{"compound": "Nb2Pd8Pt", "space_group": "C2/m", "method": "r²SCAN", "interband ε2 averaged over 800–2500 nm": 49}
{"compound": "As2Ba3Bi2Pd4", "space_group": "P-3m1", "method": "r2SCAN+rVV10", "interband ε2 averaged over 800–2500 nm": 17}
{"compound": "Sc5Si2Sn2", "space_group": "Cmce", "method": "r²SCAN", "interband ε2 averaged over 800–2500 nm": 32}
{"compound": "CaGaGeIr2", "space_group": "P4/nmm", "method": "r²SCAN", "interband ε2 averaged over 800–2500 nm": 36}
{"compound": "CoMgSc", "space_group": "I4mm", "method": "r²SCAN", "interband ε2 averaged over 800–2500 nm": 28}
{"compound": "La2Rh3IrSi4", "space_group": "P-4m2", "method": "r²SCAN", "interband ε2 averaged over 800–2500 nm": 26}
{"compound": "As3BiS2Y6", "space_group": "C2/m", "method": "r²SCAN", "interband ε2 averaged over 800–2500 nm": 2.9}
{"compound": "Sr3Zn4Ge4", "space_group": "Immm", "method": "r²SCAN", "interband ε2 averaged over 800–2500 nm": 12}
{"compound": "IrNb2Zn", "space_group": "Pmmm", "method": "r²SCAN", "interband ε2 averaged over 800–2500 nm": 39}
{"compound": "Ni3AuSi6", "space_group": "R-3m", "method": "r²SCAN", "interband ε2 averaged over 800–2500 nm": 15}
{"compound": "Hf3Pd7", "space_group": "C2/m", "method": "r²SCAN", "interband ε2 averaged over 800–2500 nm": 27}
{"compound": "AcCuSb2", "space_group": "P4/nmm", "method": "r2SCAN+rVV10", "interband ε2 averaged over 800–2500 nm": 12}
{"compound": "FeCoGaAl", "space_group": "Pmmm", "method": "r²SCAN", "interband ε2 averaged over 800–2500 nm": 23}
{"compound": "Au8In2Zn", "space_group": "Immm", "method": "r²SCAN", "interband ε2 averaged over 800–2500 nm": 44}
{"compound": "PdZn4Zr", "space_group": "P6/mmm", "method": "r²SCAN", "interband ε2 averaged over 800–2500 nm": 40}
{"compound": "B2La3N3", "space_group": "P2/m", "method": "r²SCAN", "interband ε2 averaged over 800–2500 nm": 8.9}